DFT results

Q: What does PBEsol+DMFT give for Co2GeNiSi2 (P4mm)?
A: The maximum PM-phase persistent d-shell moment is 0.254 μB, the maximum equal-time d-shell moment is 1.339 μB and the quasiparticle mass enhancement is 1.397.

Q: What does AM05 give for SrPtGaSn2 (Fmm2)?
A: The average DOS within approximately ±0.4 eV of the Fermi level is 0.338 states/eV per atom.

Q: What does AM05 give for Co2Sn3 (P-3m1)?
A: The formation energy is -0.08 eV/atom.

Q: What does r²SCAN+D3(BJ)-ATM give for Mo2O8Zr (Pmn21) (under biaxial strain of -1.6% in the (001) plane)?
A: The theoretical smallest valence-to-conduction band gap at the same k-point is 3.747 eV.

Task: estimate the PET-OMAD-S (machine-learned potential) result for AlBiGaP (Pmm2).
Answer: formation energy -0.10 eV/atom

Q: What does DFT (PBEsol) give for MgO2Zn (P-3m1) (under 20 GPa pressure)?
A: The atomic volume is 8.7 Å3/atom.

Task: estimate the r²SCAN+SOC result for CsF6LiPt (P312).
Answer: atomic volume 17.8 Å3/atom

Task: estimate the HSE06 hybrid DFT result for La3Bi6SbAs2 (C2/m) (-0.5% biaxial strain in the (010) plane).
Answer: theoretical VBM–CBM gap 0.00 eV

Task: estimate the PET-OMAD-S (machine-learned potential) result for wurtzite BP (P63mc) (+0.75% biaxial strain in the (11-20) plane).
Answer: strain energy per atom 1.673 meV per atom and ⟨σ∥⟩ (tension positive) 3.015 GPa

Q: What does HSE06 hybrid DFT give for Cu3Pt (C2/m)?
A: The lowest ω_opt(Γ) (< 0 if imaginary) is 91.54 1/cm.

Q: What does r²SCANh+SOC give for Ca4ClIP2 (R-3m)?
A: The atomic volume is 27.6 Å3/atom.

Task: estimate the PET-OMAD-S (machine-learned potential) result for CHfN3Zr3 (Pm-3m).
Answer: formation energy -1.74 eV/atom

Task: estimate the r2SCAN meta-GGA result for Cd2Zn2SeS3 (C2).
Answer: atomic volume 23.0 Å3/atom

Experimentally, unstrained Y2S3 (monoclinic, P21/m) has a band gap of 2.58 eV.
Task: estimate the DD-r²SCANH result for Y2S3 (Fddd) (on the lattice of Sc2S3).
Answer: theoretical smallest valence-to-conduction band gap at the same k-point 2.194 eV

Q: What does DFT (PBEsol) give for Br5ClCs2Po (I4mm)?
A: The B0 is 11 GPa.

Task: estimate the HSE06 hybrid DFT result for Hg7S3SeTe3 (R3m).
Answer: atomic volume 30.3 Å3/atom